DFT results

Cu3SiSe4 in I-42m
functional: r2SCAN+rVV10
shear modulus G: 26 GPa
tensile modulus: 71 GPa

Mo₃O₈ (molybdenum oxide) in P2₁
functional: r2SCAN+U
V/N: 16.7 Å3/atom

HgAu2O(CO3) in P1, (101) surface
functional: r2SCAN+rVV10
remark: may be polar
γ_surf: 0.48 J/m2

Tb-Y-Pt compound TbYPt₆ in Fm3̄m, (211) face
functional: r2SCAN+rVV10
γ_surf: 2.28 J/m2

rhombohedral Sb2Te3 in R-3m
functional: DFT-HSE06
computed smallest valence-to-conduction band separation at the same k-point: 0.43 eV

RhTa₇Nb₇ReO₄₀ in Cm
functional: r2SCANh
magnetic moment: 0.00 Bohr magnetons per atom

Nb-Zn-Al compound NbZn₂Al in P4/mmm
functional: DFT-r2SCAN
B0: 137 GPa

KBeB₃O₆ in C222₁
functional: DFT-r2SCAN
V/N: 11.7 Å3/atom

Cs₃RbLi₃Te₃ (cesium rubidium lithium telluride) in P4/nmm
functional: r2SCAN+rVV10
shear modulus G: 7 GPa
tensile modulus: 16 GPa

LiZn₂InSe₄ (lithium zinc indium selenide) in Pmn2₁, Na_Zn
functional: the study of a defect (r2SCAN, against HSE06's band edges, with one trapped carrier's self-interaction removed)
ΔHf of the defect at EF = E_VBM + Eg/2 in its most favorable growth limit: 0.48 eV

KLaCu₂Sb₂S₆ in Pmn2₁
functional: an optimally tuned hybrid (PBE-based)
tuned fraction of short-range exact exchange: 25.9 %
spread of the WF selected for tuning: 2.59 Å²

LiMg₂ZnInO₅ in Cm
functional: DFT-HSE06
computed band gap Eg: 3.91 eV

delta-UO₃
functional: DFT-r2SCAN
shear modulus G: 66 GPa
tensile modulus: 174 GPa

ordered Sn₀.₅Ge₀.₅Te in P2₁/c
functional: DFT-r2SCAN
magnetic moment: 0.00 Bohr magnetons per atom

Rb₂Rh₂Cu₄P₅ (rubidium rhodium copper phosphide) in I4/mmm
functional: DFT-r2SCAN
V/N: 19.2 Å3/atom

YPdAl in Pnma
functional: DFT-r2SCAN
magnetic moment: 0.00 Bohr magnetons per atom

Lu₃YN₄ (lutetium yttrium nitride) in P6₃/mmc
functional: DFT-r2SCAN
B0: 148 GPa

ScMgIr2 in Fm-3m, (331) surface
functional: DFT-r2SCAN
γ_surf: 2.21 J/m2

Pt-Be compound PtBe in P2₁3
functional: DFT-r2SCAN
magnetic moment: 0.00 Bohr magnetons per atom

β-CuCl
functional: r2SCAN+rVV10
E_f: -0.58 eV per atom
measured: CuCl (F-43m): formation enthalpy -32.6 kcal/mol (298 K)

Ba₃La₇Cr₇Ti₃O₃₀ in P1
functional: r2SCAN+U
shear modulus G: 100 GPa
tensile modulus: 254 GPa

niggliite (PtSn), (112̄0) face
functional: DFT-PBEsol
work function Φ: 4.65 eV

Ba2BeSiO2N2 in C2
functional: r2SCAN+rVV10
B0: 106 GPa

K₂CuVSe₄ (potassium copper vanadium selenide) in Fddd, (013) face
functional: r2SCAN+rVV10
γ_surf: 0.28 J/m2